We ran optB88-vdW//rev-vdW-DF2 on adsorbed CH₃O on the Al-terminated (001) surface of θ-CuAl₂ (supercell area of 1.46 nm²) (remark: not checked against measurements; the surface itself rearranges; at best metastable in rev-vdW-DF2) and found that its mean formation energy per adsorbate (8.9 per nm², against CH4(g), H2O(g) and H2(g)) is -0.46 eV.

We ran optB88-vdW//rev-vdW-DF2 on H atom transfer from adsorbed SiH₂F₂ to the Si-terminated TaSi₂(10-12) surface, leaving SiHF₂* (remark: the same calculation in rev-vdW-DF2 missed its lab check) and found that its activation barrier from the adsorbed reactant is 0.11 eV and its energy of the transition state relative to the gas-phase reactant is -0.56 eV.

We ran DD-RSH-CAM on interstitial N in Dy2O3 in Ia-3 (remark: the guest may have taken a host atom's site) and found that its distance from the N atom to its nearest neighbour, Dy (charge -3) is 2.14 Å.

We ran HSE06 + Boltzmann transport with a constant relaxation time on B11 TiAu in P4/nmm (cell and coordinates from the r²SCAN meta-GGA) (remark: the same calculation in r2SCAN missed its lab check on Hall coefficients for a constant mean free path; so anisotropic that a polycrystal's value can lie far from the mean) and found that its ordinary weak-field Hall coefficient at 295 K (negative if electron-like) (field along a) is 0.357 ×10⁻¹⁰ m³/C, its ordinary weak-field Hall coefficient at 295 K (negative if electron-like) (field along c) is 1.64 ×10⁻¹⁰ m³/C and its ordinary weak-field Hall coefficient at 295 K (negative if electron-like) (averaged over directions) is 0.785 ×10⁻¹⁰ m³/C.

We ran RPBE//rev-vdW-DF2 on C₂H₂(ads) → 2 CH(ads) on Al₃Ti(110) with Al termination (remark: not checked against measurements) and found that its reaction energy (each species adsorbed separately) is 0.27 eV.

When a Mg–Al defect pair (MgZn–AlGa) in InGaZnO₄ in P2/m (Ga and Zn ordered in rows, charge 0, atom: Al with 5 O at 1.80 to 2.08 Å, part of the defect) is calculated with r2SCAN, the Bader charge of Al (ground state) is 2.50 e.

When a short-circuited metal-ferroelectric-metal capacitor of P4mm BaTiO₃(001) with SrO-terminated SrRuO₃(001) as the metal (17 cation planes thick, ending in TiO2, cubic perovskite SrRuO3 strained to fit the film, abrupt single-domain model, with Al in place of all the outermost cations at its top interface, polarized toward the top interface, reached by spontaneous reversal from the opposite polarity, planes counted from the interface that the polarization points away from) is calculated with r²SCAN+rVV10 (remark: not checked against measurements), the out-of-plane polar cation-anion offset in cation plane 1 is 0.14 Å, the out-of-plane polar cation-anion offset in cation plane 2 is 0.14 Å, the out-of-plane polar cation-anion offset in cation plane 3 is 0.14 Å, the out-of-plane polar cation-anion offset in cation plane 4 is 0.13 Å, the out-of-plane polar cation-anion offset in cation plane 5 is 0.14 Å and the out-of-plane polar cation-anion offset in cation plane 6 is 0.13 Å.

When the reaction NH3* → NH2* + H* on Ru(0001) precovered with 1.3 dmpd per nm² (1.59 nm² cell, dmpd: 2,4-dimethylpentadienyl) is calculated with harmonic transition-state theory on rev-vdW-DF2 (remark: this method missed its lab check on clean surfaces' barriers; any barrier to entering the layer is left out), the log10 of the reaction probability per collision from the gas (300 °C, if the layer doesn't block it) is -3.3.

When tricarbonyl(1,3-cyclohexadiene)ruthenium adsorbed on a full inhibitor layer of butylphosphonic acid (bound by BuPO3H2 + OH* → PC4H10O3* + H2O; 3.4 per nm²) on amorphous SiO2 with 4.1 OH per nm² (1.45 nm² cell, gas at 10 Pa) is calculated with transition-state theory on rev-vdW-DF2//r²SCAN+rVV10 (remark: not checked against measurements; one patch of a glass that a learned potential made; the slab has a lower form; with estimated vibrations), the log10 of the equilibrium fractional coverage by the intact molecule, ignoring reactions (250 °C) is -9.5.

We ran B3LYP-D4/C-PCM with 12 explicit outer waters on [Co(C₂H₃O₂)(H₂O)₅]+ (solvent: water) (octahedral, quartet, ligand bound by 1 carboxyl O; ligand, in any protonation state: acetate) and found that its mean bond length from Co to the ligand's carboxyl O is 2.095 Å, its mean bond length from Co to water is 2.141 Å, its number of hydrogen bonds donated to the outer waters is 9 and its number of hydrogen bonds accepted from the outer waters is 4.

We ran HSE06-D3(BJ)//r²SCAN+rVV10 on the etch step (*Ge)(*Si)SiCl2 + Cl2(g) → (*Si)SiCl3 + *GeCl (Cl2 breaking the Si-Ge back bond; once the site has reacted with 1 Cl2; Ge in place of one of the site's Si neighbours) on Si(100)-(2×1), with one Cl on each dimer atom (1.18 nm² cell) (remark: not checked against measurements; includes the strain of a crowded layer) and found that its adsorption energy before reaction (negative if bound) is -0.19 eV and its reaction energy (from the separated reactants to the product) is -2.34 eV.

When the gas-phase dissociation CH2FCH2⁺ (rearranged) → CH2F⁺ + CH2 (parent molecule: 2-fluoroethyl radical) is calculated with ωB97M-V//ωB97X-D3(BJ) (remark: not checked against measurements), the dissociation energy at 0 K is 5.66 eV.

When an O atom (bonded to 1 In, 1 Ga and 1 Zn; 3.72 Å from the defect) at an O vacancy holding one H (charge -1; as H on metal; the missing O was bonded to 2 In and 1 Zn; nearest metals In at 1.6 Å, In at 2.1 Å, In at 2.2 Å, Zn at 2.6 Å and Zn at 3.1 Å) in a-In–Ga–Zn–O with cation ratio In:Ga:Zn = 3:1:1 is calculated with LAK on r²SCAN geometries (remark: such values missed their lab check; a learned potential made the glass; it may ionize in a larger cell; metals trap two of the electrons, and in HSE06 such forms are almost never as stable as charge +1), the quadrupole coupling C_Q of ¹⁷O is 3.93 MHz.

We ran r²SCAN + T-matrix and Boltzmann transport on Sn on In's site in zinc-blende InP in F-43m (charge +1, no free-carrier scattering, 1e20 defects/cm³, 300 K, relaxation-time approximation) (remark: this method missed its lab check on dopants that give free carriers; the defect's scattering is probably a little low) and found that its phonon frequency (below which 50% of the heat is carried) is 1.4 THz and its phonon mean free path (below which 50% of the heat is carried) is 620 nm.

We ran PBE0-D3(BJ)//ωB97X-D3(BJ) on the F-loss channel forming SF₂Cl⁻ in DEA to gaseous SF₃Cl (remark: not checked against measurements) and found that its thermochemical threshold energy at 0 K is 0.31 eV.

When ZrSi in Cmcm (0.2 at.% Zr-rich) is calculated with RPBE + transition-state theory with r²SCAN vibrations (remark: the same calculation in r2SCAN missed its lab check on diffusion in compounds; a lower path may exist), the Arrhenius activation energy at 300 °C of the net-transport (not tracer) diffusivity of whole formula units (along a) is 3.90 eV, the log10 of the net-transport (not tracer) diffusivity of whole formula units in cm²/s at 100 °C (along a) is -54.7, the log10 of the net-transport (not tracer) diffusivity of whole formula units in cm²/s at 300 °C (along a) is -36.2 and the log10 of the net-transport (not tracer) diffusivity of whole formula units in cm²/s at 400 °C (along a) is -31.2.

When the reaction Si-O + H2O → Si-OH + H-O of one molecule with one Si-O bond in amorphous HfSiO4 (at one 1.61 Å bond picked as typical, with the attacked Si bonded to 4 O, and the leaving O to 1 Si and 2 Hf at angles of 96° and 159° to the bond) is calculated with rev-vdW-DF2 on r²SCAN+rVV10 geometries (remark: the same calculation in r2SCAN+rVV10 missed its lab check on reaction energies; a learned potential made the glass; other bonds change too; the search is unsure in glasses with a metal; the attacked bond doesn't fully break), the reaction energy (from the free gas and the empty glass, negative if favourable) is 0.12 eV.

When the gas-phase dissociative ionization e⁻ + MoPhF5 → MoF5 + Ph⁺ + 2 e⁻ is calculated with ωB97M-V//ωB97X-D3(BJ) (remark: not checked against measurements), the thermochemical threshold energy at 0 K is 9.40 eV.

When a single Ga_Al defect 5.3 Å beneath the Al-terminated Al₃Ta(110) surface is calculated with RPBE on rescaled rev-vdW-DF2 geometries (remark: the same calculation in rev-vdW-DF2 missed its lab check on pure metals), the substitution energy (Ga taken from gaseous GaH3 minus 3/2 H2, Al returned to solid Al) is -0.92 eV.

When the N + Ca system (two neutral atoms in free space) (lowest electronic state found, relative to the separated-atom limit) is calculated with scalar-relativistic r²SCAN (remark: not checked against measurements; the basis may hold a barely bound electron too tightly), the interaction energy (0.5 Å apart) is 382.4 eV.

When the gas-phase reaction Rh(acac)(COD) + SiH₂Cl₂ → RhH(SiHCl₂)(acac)(COD) (acac: acetylacetonate, cod: 1,5-cyclooctadiene) is calculated with r²SCAN-D4//ωB97X-D3(BJ) (remark: the same calculation in ωB97M-V missed its lab check on transition metals' reaction enthalpies), the reaction enthalpy at 298 K is -31.7 kJ/mol.

We ran r²SCAN+rVV10 on the reaction N-H* + Hf(NMe2)4 → N-Hf(NMe2)3* + HNMe2 (Hf(NMe2)4 = tetrakis(dimethylamido)hafnium) at a full inhibitor layer of trichloro(propyl)silane (bound by Si(nPr)Cl3 + H* → SiC3H7Cl2* + HCl; 2.6 per nm²), less one molecule per cell, on amorphous Si₃N₄ surface with 4.3 NH₂ nm⁻² and 4.3 NH nm⁻² (surface cell area 1.16 nm²) (remark: one patch of a glass that a learned potential made; the slab has a lower form) and found that its Bader charge of the reacting H atom at the transition state is 0.49 e and its Bader charge of the reacting Hf atom at the transition state is 2.40 e.

We ran HISS on an N vacancy near the interface of Si3N4 on the polar faces of GaN (1.2 Å into the amorphous Si3N4 from interface 1, the Ga face, (0001), of GaN against Si3N4, at a site bonded to 1 Ga + 2 Si) (remark: one site in one model; the same calculation in HSE06 missed its lab check) and found that its effective correlation energy U (charge +2) is -0.68 eV, its effective correlation energy U (charge +1) is 2.23 eV and its effective correlation energy U (charge 0) is 0.20 eV.

When dissociation of adsorbed SiI₃ into SiI₂* and I* on Si-terminated t-MoSi₂(112) (tetragonal) is calculated with r²SCAN+rVV10//rev-vdW-DF2 (remark: not checked against measurements; a pose with a barely broken bond is lower), the reaction energy (each species adsorbed separately) is -0.51 eV.

When off-center N_Rh in RhSi in P2₁3 is calculated with LAK + defect scattering theory (remark: not checked against measurements; only the initial slope, as a whole at.% may add far less; a host atom left its site as it relaxed), the residual resistivity in the dilute limit is 474 μΩ cm per at.%.

We ran r²SCAN+rVV10 on a top Sc atom (originally bonded to 6 F) carrying 2 CH3 (the surface has 2 F fewer) on sixfold-coordinated site on ScF₃(100) (1.62 nm² supercell) and found that its Bader charge of the Sc atom is 2.11 e, its total Bader charge of the ligands is -1.12 e, its outward displacement of the Sc atom is 0.10 Å, its length of the Sc atom's shortest bond to the surface is 2.03 Å and its number of the Sc atom's remaining bonds to the surface is 4.

When an O vacancy with added 2 H (charge +2; 0.9 Å into the amorphous InGa3Zn2O8 from the interface; nearest its centre are O at 1.7 Å, H at 1.8 Å and O at 1.8 Å) in a stack of a-Al₂O₃ on a-InGa₃Zn₂O₈ is calculated with PBEsol on HSE06 geometries (remark: atoms' shifts narrowly missed their lab check; one small model of the interface; includes a wider rearrangement of the stack), the initial-state O 1s binding-energy shift caused by the defect (one atom 3.7 Å from the defect's centre) is 0.31 eV, the initial-state O 1s binding-energy shift caused by the defect (one atom 3.9 Å from the defect's centre, the lower in value of 2 sorts there) is 0.04 eV, the initial-state O 1s binding-energy shift caused by the defect (one atom 3.9 Å from the defect's centre, the higher in value of 2 sorts there) is 0.22 eV, the initial-state Zn 2p binding-energy shift caused by the defect (one atom 4.4 Å from the defect's centre) is 0.14 eV, the initial-state Al 2p binding-energy shift caused by the defect (one atom 4.4 Å from the defect's centre) is 0.21 eV and the initial-state O 1s binding-energy shift caused by the defect (one atom 4.6 Å from the defect's centre) is 0.02 eV.

When an interstitial Cu atom (Cuᵢ) in zinc-blende Si₀.₅Ge₀.₅ (an ordered alloy, charge 0, spin 1/2, about Td symmetry, nucleus: Si with 4 Ge at 2.41 to 2.44 Å and 1 Cu at 2.45 Å, 2.45 Å from the atom with the most spin, mean of 4 alike) is calculated with HSE06 (remark: probably depends on the cell's size), the net spin on the atom (in its Voronoi cell) is 0.019 electrons, the net s spin on the atom (in its PAW sphere) is 0.003 electrons and the net d spin on the atom (in its PAW sphere) is 0.004 electrons.

We ran r²SCAN + T-matrix and Boltzmann transport on Pt incorporated on the Mg sublattice (PtMg) in periclase (MgO) (defect conc. 1E20/cm³, zero charge, 2 unpaired e⁻) (remark: this method missed its lab check; leaves out scattering by the defect's spin or reorientation) and found that its reduction of the lattice thermal conductivity at 300 K is 31 % and its added thermal resistivity at 300 K is 8.2 m K/kW.

We ran PBEsol on Mn-doped polar orthorhombic ZrO₂ (Pca2₁) with Mn on 6.25% of cation sites and charge-compensating vacancies on 3.12% of O sites (stress-free, single Zr₃₀Mn₂O₆₂ special quasirandom structure, collective polarization reversal through the nonpolar tetragonal intermediate) (remark: not checked against measurements; probably an upper bound) and found that its switching barrier is 27.0 meV per formula unit.

We ran r²SCAN+rVV10 on butanoic acid adsorbed on W (110), bare (surface cell area 1.13 nm²) (remark: the adsorbed molecule has a nearly broken bond) and found that its change in the cell's dipole moment on adsorption (positive if its positive end points outward) is 0.47 e Å, its change in work function on adsorption is -0.76 eV, its zero-point correction to the adsorption energy is -0.04 eV and its harmonic entropy of adsorption (250 °C, 1 bar) is -205 J/(mol K).

When the reaction CF₃CF=CHF(g) → CF₃CFCH(g) + F(g) (parent molecule: (Z)-1,2,3,3,3-pentafluoropropene) is calculated with PBE0-D3(BJ)//ωB97X-D3(BJ) (remark: not checked against measurements), the bond dissociation energy at 0 K is 5.16 eV.